compound	symmetry	system	theory	ionization potential (IP) [eV]
CsKO	C2/m	(001) surface, 13.5 Å film	HISS+SOC	2.70